DFT results

Within PBEsol ΔSCF on r²SCAN+rVV10 geometries, an F atom (in C5HF6O2; bonded to C; one of 6 alike) of reacted hexafluoroacetylacetone (enol) (split into C5HF6O2 (on Zn) and H (on O)) on fluorinated wurtzite ZnO(10-10) (F coverage 11.9 nm⁻²) (coverage = 0.75/nm2) (remark: its lab check passed, but had no case like this; the surface is metastable, as it has a lower form; other products may be lower) is found to have a F 1s core ionization energy (relative to the vacuum level of the surface with no adsorbate, calibrated using one experimental peak) of 693.80 eV.

An added F atom (bonded to 2 W at 2.10 to 2.11 Å with an angle of 100°; 2.1 Å into the monolayer WSe2 from the interface) at a Se vacancy with added 2 F (charge -1; spin moment 1 μB; 1.3 Å into the monolayer WSe2 from the interface) in a stack of amorphous HfO2 on single-layer WSe2 was studied in HSE06 ΔSCF on HSE06+D3(BJ) geometries (remark: atoms' shifts narrowly missed their lab check; one small model of the interface; the mean of any spin-split line), where its F 1s core binding energy relative to E_V of monolayer WSe2, with one-line calibration to experiment equals 684.03 eV.

An F atom (bonded to C) of intact adsorbed CF on bare TiN(100) (coverage 0.86 per nm²) was studied in PBEsol ΔSCF on r²SCAN+rVV10 geometries (remark: its lab check passed, but had no case like this; at best metastable, as a reacted form is lower), where its F 1s BE (vs. E_F, one-point calibration to experiment) equals 685.53 eV.

An F atom (in F5Mo; bonded to Mo; one of 5 alike) of the adsorbed product of the step MoF6 → MoF5* + F* on bare Pt(111) (coverage 0.94 per nm²) was studied in RPBE ΔSCF on r²SCAN+rVV10 geometries (remark: its lab check passed, but had no case like this; the program warned about the relaxation's electronic state; the product may have lower forms; a charge-transfer final state, so the main line may lie higher), where its F 1s BE (vs. E_F, one-point calibration to experiment) equals 683.24 eV.

Within r²SCAN ΔSCF on r²SCAN+rVV10 geometries, a surface F atom (bonded to Si, and to Hf of the adsorbate; 0.1 Å above the adsorbate-free surface's top heavy atom) beside intact adsorbed HfCp(NMe2)3 on Si(100)-(2×1), with one F on each dimer atom (coverage 0.85 per nm²) (remark: its lab check passed, but had no case like this; partly dissociated, with a bond stretched by over 18%; at best metastable, as a reacted form is lower) is found to have a F 1s core ionization energy (relative to the vacuum level of the surface with no adsorbate, calibrated using one experimental peak) of 690.78 eV.

An F atom (in C2F3; bonded to C; F-C 1.37 Å; one of 2 alike) of reacted hexafluorobutadiene (split into C2F3 (on N and Si), C2F2 (on N and Si) and F (on Si)) on bare β-Si3N4(0001) (coverage 0.67 per nm²) was studied in r²SCAN ΔSCF on r²SCAN+rVV10 geometries (remark: its lab check passed, but had no case like this; the surface is metastable, as it has a lower form; other products may be lower; less sure, as electrons probably drifted into a level that the hole pulls down), where its F 1s core ionization energy (relative to the vacuum level of the surface with no adsorbate, calibrated using one experimental peak) equals 692.09 eV.

Within PBEsol ΔSCF on r²SCAN+rVV10 geometries, a surface F atom (bonded to Si of the adsorbate; 1.9 Å below the adsorbate-free surface's top heavy atom) beside reacted Si2Cl6 (split into Cl5FSi2 (with F from the slab, on Hf) and Cl (on Hf)) on amorphous HfO2 with 6.7 F per nm² (coverage 0.84 per nm²) (remark: its lab check passed, but had no case like this; one small patch, and a learned potential made the glass; the surface is metastable, as it has a lower form; other products may be lower) is found to have a F 1s core ionization energy (relative to the vacuum level of the surface with no adsorbate, calibrated using one experimental peak) of 692.80 eV.

Within PBEsol ΔSCF on r²SCAN+rVV10 geometries, an F atom (bonded to 2 Ga of the surface) of reacted SF6 (split into F3S (with no bond to the surface) and 3 × F (on Ga)) on bare GaAs(110) (coverage 0.74 per nm²) (remark: its lab check passed, but had no case like this; other products may be lower) is found to have a F 1s core ionization energy (relative to the vacuum level of the surface with no adsorbate, calibrated using one experimental peak) of 689.47 eV.

An F atom (bonded to C, and to Al of the surface) of intact adsorbed CH2F2 on clean α-Al2O3(0001) slab (coverage = 0.73/nm2) was studied in HSE06 ΔSCF on r²SCAN+rVV10 geometries (remark: its lab check passed, but had no case like this), where its F 1s core ionization energy (relative to the vacuum level of the surface with no adsorbate, calibrated using one experimental peak) equals 693.88 eV.

An F atom (in F4W; bonded to W; one of 2 alike) of the adsorbed product of the step WF5* → WF4* + F* (earlier: WF6 dissociates at its bond to F) on clean Co(0001) (coverage = 1.19/nm2) was studied in PBEsol ΔSCF on r²SCAN+rVV10 geometries (remark: its lab check passed, but had no case like this; the product may have lower forms), where its F 1s BE (vs. E_F, one-point calibration to experiment) equals 684.67 eV.

An added F atom (bonded to 2 Mo at 2.12 to 2.13 Å with an angle of 95°; 1.8 Å into the monolayer MoS2 from the interface) at an S vacancy with added 2 F (charge -1; spin moment 1 μB; 0.7 Å into the monolayer MoS2 from the interface) in a stack of amorphous SiO2 on single-layer MoS2 was studied in r²SCAN ΔSCF on HSE06+D3(BJ) geometries (remark: atoms' shifts narrowly missed their lab check; one small model of the interface; the mean of any spin-split line; includes a wider rearrangement of the stack; atoms move off their sites), where its F 1s core binding energy relative to E_V of monolayer MoS2, with one-line calibration to experiment equals 683.45 eV.

Within HSE06 ΔSCF, an added F atom (bonded to 1 Si at 1.59 Å; 0.9 Å into the amorphous SiO2 from the Si/SiO2 interface at the channel's lower face) at a Si dangling bond (backed by two Si and one O) with added F (charge 0; 0.2 Å into the amorphous SiO2 from the Si/SiO2 interface at the channel's lower face) in a stack of La-doped HfO2/SiO2 bilayer on the Si(001) substrate (remark: atoms' shifts narrowly missed their lab check; one small model of the interface) is found to have a F 1s BE (vs. Si VBM, calibrated to one measured peak) of 685.24 eV.